We ran r2SCAN on single Ru atom adsorbed on the bcc Mo(211) surface in each periodic cell (146 Å² surface supercell) and found that its mean Mo-Ru nearest-neighbour distance for bonds between added atoms and the substrate is 2.76 Å.